{"formula": "bare Co(0001)", "case": "Mo atom (in Cl2Mo; bonded to 2 Cl, and to 4 Co of the surface) of the adsorbed product of the step MoCl3* → MoCl2* + Cl* (earlier: MoCl5 dissociates at its bond to Cl, then the fragment gives Cl to the face), coverage 1.19 per nm²", "xc": "r2SCAN ΔSCF on r2SCAN+rVV10 geometries", "remark": "not checked against measurements; the product may have lower forms; about the mean of a spin-split line; less sure for a transition metal in a compound", "initial-state part of the Mo 3d5/2 shift (relative to Mo bonded to 6 C in gaseous hexacarbonylmolybdenum, after adding the adsorbate-free surface's work function) [eV]": 1.60}